Simulation summary

When CdZnGe$_{2}$O$_{6}$ (space group R3, #146) is calculated with SevenNet-l3i5 (machine-learned potential), the lowest optical phonon at the zone centre (negative if imaginary) is 83.03 cm⁻¹. When Al3P2As (space group Imm2) (-2.25% uniaxial strain along [001], other dimensions held) is calculated with GGA-PBEsol, the lowest optical phonon at the zone centre (negative if imaginary) is 103.3 cm⁻¹ and the mean electronic relative permittivity is 8.678. When YAl$_{4}$N$_{5}$ (space group C2/m, #12) is calculated with r2SCAN meta-GGA, the lowest optical phonon at the zone centre (negative if imaginary) is 182.5 cm⁻¹. We ran Stillinger-Weber (force field) on Cd$_{2}$Hg$_{2}$STe$_{3}$ (space group Pm, #6) and found that its lowest optical phonon at the zone centre (negative if imaginary) is 47.00 cm⁻¹. We ran SevenNet-l3i5 (machine-learned potential) on ZrTaC (space group P3m1, #156) and found that its lowest optical phonon at the zone centre (negative if imaginary) is 136.6 cm⁻¹. We ran GFN1-xTB (tight binding) on InGaN2 (space group Pmc21) (+0.75% uniaxial strain along [010]) and found that its lowest optical phonon at the zone centre (negative if imaginary) is 68.68 cm⁻¹. When CdHgSeTe (space group R3m) is calculated with PBE+D3(BJ), the lowest optical phonon at the zone centre (negative if imaginary) is 20.34 cm⁻¹. When Fe$_{5}$Mo$_{3}$ (space group Im$\bar{3}$m, #229) is calculated with SevenNet-l3i5 (machine-learned potential), the lowest optical phonon at the zone centre (negative if imaginary) is 79.25 cm⁻¹. When Nb$_{2}$AlC MAX phase (at 12 GPa) is calculated with GGA-PBE, the lowest optical phonon at the zone centre (negative if imaginary) is 90.96 cm⁻¹. When Hf5CN4 (space group C2/m) is calculated with PET-MAD-S 1.6 (machine-learned potential), the lowest optical phonon at the zone centre (negative if imaginary) is 107.9 cm⁻¹. When ordered Ga$_{0.75}$Al$_{0.25}$As (space group P3m1, #156) (uniaxially strained by +0.75% along [0001]) is calculated with GGA-PBEsol, the lowest optical phonon at the zone centre (negative if imaginary) is 47.48 cm⁻¹. When fluorite-type magnesium fluoride is calculated with GGA-PBEsol, the lowest optical phonon at the zone centre (negative if imaginary) is 252.8 cm⁻¹.